Simulation summary

formula; symmetry; functional; result
Ca2Ni4As3P; P-4m2; r2SCAN meta-GGA; "unscreened plasma energy of free electrons 3.89 eV; least unscreened plasma energy over polarisations 3.11 eV; lowest plasmon 17.56 eV; plasmonic quality −ε1/ε2 at 633 nm 0.54; sunlight absorbed by an opaque piece 42 %; daylight through a 10 nm film 45 %"
trigonal potassium hexafluoroiridate(IV) (K2IrF6); P-3m1; r2SCAN meta-GGA; "mean Bader basin volume (K) 18.3 Å³; mean Bader basin volume (Ir) 12.0 Å³; mean Bader basin volume (F) 13.9 Å³"